Computed values

According to r2SCAN, Sr5Zn4Ga (space group P4/mmm) has an atomic volume of 29.3 Å^3/atom.